DFT results

compound & symmetry & system & method & remark & result \\
\hline
In2Al2P3Sb & R3m & -1% biaxial strain in the (11-20) plane & DFT-r2SCAN & - & density of states within about 0.2 eV of the Fermi level 0.042 states/eV per atom; energy relative to the unstrained cell 2.116 meV/atom; mean in-plane stress, positive in tension -1.373 GPa \\
Ni3Al5 & C2/m & - & v2-sregTM & - & density of states within about 0.2 eV of the Fermi level 0.317 states/eV per atom \\
BaRu2Ga5 & Immm & -0.5% biaxial strain in the (001) plane & DFT-PBEsol & - & density of states within about 0.2 eV of the Fermi level 0.589 states/eV per atom; energy relative to the unstrained cell 0.397 meV/atom; mean in-plane stress, positive in tension -0.670 GPa \\
Bi$_3$AlO & #221 & - & DFT-PBEsol & - & density of states within about 0.2 eV of the Fermi level 0.642 states/eV per atom \\
Sc2GeAt2 & R-3m & -2% biaxial strain in the (0001) plane & OFR2 & - & density of states within about 0.2 eV of the Fermi level 0.143 states/eV per atom \\
FePtNi$_4$ & #12 & - & DFT-PBEsol & - & density of states within about 0.2 eV of the Fermi level 0.843 states/eV per atom; spin polarisation near the Fermi level -56.18 %; largest spin moment on one atom 2.820 μB \\
Y$_2$Pd$_6$In & #164 & - & DFT-HSE06 & doubtful & density of states within about 0.2 eV of the Fermi level 0.303 states/eV per atom \\
MoRu3 & Pmm2 & +2% uniaxial strain along [010], other dimensions held & DFT-r2SCAN & - & density of states within about 0.2 eV of the Fermi level 0.909 states/eV per atom; mean Fermi velocity 4.642 10⁵ m/s; energy relative to the unstrained cell 9.958 meV/atom; uniaxial stress, positive in tension 11.37 GPa \\